DFT results

PdCrSb₂, slab model of the (101̄0) surface, thickness ~7 Å, As replacing the outermost Sb atoms by PBEsol => vacuum work function 4.86 eV
Ge₂BiSbTe₅ in No. 8, (010) surface plane, film thickness 9.1 Å by PBE => vacuum work function 4.68 eV